1. TaWRu₄Ag₂ [C2/m], same cell size and shape as TaWRu₄Ir₂: PBEsol density of states within about 0.2 eV of the Fermi level 0.715 states/eV per atom
2. InGa₃AsBi₃ [R3m]: r2SCAN+SOC density of states within about 0.2 eV of the Fermi level 0.095 states/eV per atom